{"formula": "orthorhombic BaCl₂(001)/rhombohedral Ga₂O₃(101̄1) junction", "xc": "r²SCAN+rVV10", "interfacial work of separation [J/m²]": 0.62, "smallest cross-interface atomic separation [Å]": 2.31, "dipole-induced potential shift at the interface [eV]": -1.02}
{"formula": "B2 SmRh(110)/cubic BeS(110) junction", "xc": "r²SCAN+rVV10", "remark": "this method failed a lab check: work of separation", "interfacial work of separation [J/m²]": 1.62}
{"formula": "ErH₂/Ge(001) Schottky junction", "xc": "r2SCAN meta-GGA", "specific interface energy γi [J/m²]": 0.73}
{"formula": "Ge/In0.0625Al0.25Ga0.6875As on Ge(110)", "xc": "HSE06 + SOC", "remark": "this method failed a lab check: barrier for electrons", "band offset CBM(In₀.₀₆₂₅Al₀.₂₅Ga₀.₆₈₇₅As) − CBM(Ge) [eV]": 0.140}
{"formula": "D03 LaMg₃(111) on top of rhombohedral Al₂O₃(011̄2)", "xc": "r²SCAN+rVV10 with HSE06 band edges", "remark": "this method failed a lab check: a barrier's change between two metals on one substrate", "n-type SBH [eV]": 2.99, "p-type SBH [eV]": 5.20}
{"formula": "ScCu/Si(001) Schottky junction", "xc": "r²SCAN with HSE06 band edges", "remark": "this method failed its lab check", "n-type SBH [eV]": 0.14, "p-type SBH [eV]": 0.98}
{"formula": "Fe(110) on a La₂O₃(0001) (A-type sesquioxide type) substrate", "xc": "r²SCAN+rVV10 with HSE06 band edges", "n-type SBH [eV]": 1.27}
{"formula": "TaAl₃/AlGaAs₂(110) Schottky junction", "xc": "r2SCAN meta-GGA", "specific interface energy γi [J/m²]": 1.22}
{"formula": "hexagonal InGaO₃(112̄0) on a tetragonal AlGaAs₂(100) [zincblende (110)] substrate", "xc": "r²SCAN+rVV10 with HSE06 band edges", "band offset VBM(InGaO₃) − VBM(AlGaAs₂) [eV]": -3.18, "band offset CBM(InGaO₃) − CBM(AlGaAs₂) [eV]": -1.64}
{"formula": "Cd(0001) on TaSi2(10−11) (C40 structure)", "xc": "r²SCAN+rVV10", "interfacial work of separation [J/m²]": 1.54, "adhesion energy Wad (capped at twice the metal's surface energy) [J/m²]": 0.92, "contact angle θ [degrees]": 0, "film–substrate separation [Å]": 1.95}
{"formula": "Cu/N-terminated diamond(110) Schottky junction", "xc": "r2SCAN meta-GGA", "specific interface energy γi [J/m²]": 6.87}
{"formula": "rhombohedral PdCoO₂(011̄2) on top of monoclinic NdPO₄(010)", "xc": "r²SCAN+rVV10 with HSE06 band edges", "remark": "this method failed a lab check: a barrier's change between two metals on one substrate; 4f levels left out", "n-type SBH [eV]": 4.20, "p-type SBH [eV]": 3.31}
{"formula": "tetragonal CuAlSe₂(110)/tetragonal CaHCl(001) junction", "xc": "r²SCAN+rVV10", "interfacial work of separation [J/m²]": 0.24, "smallest cross-interface atomic separation [Å]": 2.40, "dipole-induced potential shift at the interface [eV]": 0.37}
{"formula": "largely disordered AlTl on amorphous HfO2 with 4.5 O/nm² between them", "xc": "r²SCAN with HSE06 band edges", "remark": "a learned potential made the glass; doubtful", "p-type SBH [eV]": 4.253}
{"formula": "GaAs/ZnₓCd₁₋ₓS (x = 0.25) heterojunction on a (110) GaAs substrate", "xc": "HSE06 + SOC", "band offset VBM(GaAs) − VBM(Zn₀.₂₅Cd₀.₇₅S) [eV]": 1.408, "calculated bandgap of GaAs [eV]": 1.304, "calculated bandgap of Zn₀.₂₅Cd₀.₇₅S [eV]": 2.290}
{"formula": "YIr2 on 6H-SiC(000-1)", "xc": "r2SCAN meta-GGA", "specific interface energy γi [J/m²]": 1.26}
{"formula": "InP₁₋ₓSbₓ (x = 0.875)/Cd₀.₈₇₅Mg₀.₁₂₅S₀.₁₈₇₅Te₀.₈₁₂₅ heterojunction on a (110) InP₀.₁₂₅Sb₀.₈₇₅ substrate", "xc": "HSE06 + SOC", "band offset VBM(InP₀.₁₂₅Sb₀.₈₇₅) − VBM(Cd₀.₈₇₅Mg₀.₁₂₅S₀.₁₈₇₅Te₀.₈₁₂₅) [eV]": 0.847, "calculated bandgap of InP₀.₁₂₅Sb₀.₈₇₅ [eV]": 0.072, "calculated bandgap of Cd₀.₈₇₅Mg₀.₁₂₅S₀.₁₈₇₅Te₀.₈₁₂₅ [eV]": 1.307}
{"formula": "Pn-3m SiC2N4(100) on Fm-3m SrS(100)", "xc": "r²SCAN+rVV10 with HSE06 band edges", "band offset VBM(SiC₂N₄) − VBM(SrS) [eV]": -1.24, "band offset CBM(SiC₂N₄) − CBM(SrS) [eV]": 0.90}
{"formula": "P63/mmc ZrNi3(10-11) on Pmmn Ag3Sn(100)", "xc": "r²SCAN+rVV10", "interfacial work of separation [J/m²]": 3.21, "smallest cross-interface atomic separation [Å]": 2.48, "contact potential Vc [eV]": 0.14}
{"formula": "trigonal Nd₂O₂Se(0001) on a rhombohedral Bi₂Te₂Se(0001) substrate", "xc": "r²SCAN+rVV10 with HSE06 band edges", "remark": "4f levels left out", "band offset VBM(Nd₂O₂Se) − VBM(Bi₂Te₂Se) [eV]": 0.27}
{"formula": "BiSc0.25Al0.75O3/PbTiO3, strained to BiSc0.25Al0.75O3 (001)", "xc": "a dielectric-dependent hybrid + SOC", "remark": "this method failed a lab check: barrier for electrons", "band offset CBM(PbTiO₃) − CBM(BiAl₀.₇₅Sc₀.₂₅O₃) [eV]": -0.575}
{"formula": "F-43m CdTe(110) on Pnma CaTiO3(001)", "xc": "r²SCAN+rVV10 with HSE06 band edges", "band offset VBM(CdTe) − VBM(CaTiO₃) [eV]": 2.65, "band offset CBM(CdTe) − CBM(CaTiO₃) [eV]": 0.02}
{"formula": "Ta₂Si/β-Ga₂O₃(100) Schottky junction", "xc": "r²SCAN with HSE06 band edges", "remark": "this method failed its lab check", "n-type SBH [eV]": 0.35, "p-type SBH [eV]": 3.83}
{"formula": "trigonal PtSe₂(0001)/zinc-blende BN(110) junction", "xc": "r²SCAN+rVV10", "remark": "this method failed a lab check: work of separation", "interfacial work of separation [J/m²]": 0.32}
{"formula": "amorphous HfSiO₄ with a Ni₃Ir overlayer", "xc": "r2SCAN meta-GGA", "remark": "a learned potential made the glass", "electrode work function (WF) after interface cleavage [eV]": 4.416, "work of separation with slabs frozen at the interface geometry [J/m²]": 1.162}
{"formula": "Tl(0001) on Si-ended W5Si3(110) (W5Si3 structure)", "xc": "r²SCAN+rVV10", "interfacial work of separation [J/m²]": 1.15, "adhesion energy Wad (capped at twice the metal's surface energy) [J/m²]": 0.94, "contact angle θ [degrees]": 0, "film–substrate separation [Å]": 2.15}
{"formula": "cubic NaCl(100) on a cubic AlP(100) substrate", "xc": "r²SCAN+rVV10 with HSE06 band edges", "band offset VBM(NaCl) − VBM(AlP) [eV]": -3.87, "band offset CBM(NaCl) − CBM(AlP) [eV]": 0.55}
{"formula": "hexagonal InN(112̄0) on a cation-ordered rock-salt Li₃NbO₄(100) substrate", "xc": "r²SCAN+rVV10 with HSE06 band edges", "band offset VBM(InN) − VBM(Li₃NbO₄) [eV]": 1.94, "band offset CBM(InN) − CBM(Li₃NbO₄) [eV]": -2.86}
{"formula": "cubic InP(111)A on a cubic GaAs(111)B substrate, lattice match 3", "xc": "r²SCAN+rVV10 with dielectric-dependent hybrid r²SCAN band edges", "remark": "not checked against measurements", "band offset VBM(InP) − VBM(GaAs) [eV]": -0.29, "band offset CBM(InP) − CBM(GaAs) [eV]": -0.10, "measured": "the interface of InP with GaAs: conduction band offset 0.43 eV (in size)"}
{"formula": "Pd(001) on a TiO2-terminated BaTiO₃(001) (cubic perovskite type) substrate", "xc": "r²SCAN+rVV10", "film–substrate separation [Å]": 2.11}
{"formula": "Ru(0001) on a MgF₂(100) (rutile type) substrate", "xc": "r²SCAN+rVV10", "film–substrate separation [Å]": 2.37}
{"formula": "Zr₃Ir/GaAs(001) Schottky junction", "xc": "r2SCAN meta-GGA", "specific interface energy γi [J/m²]": -0.25}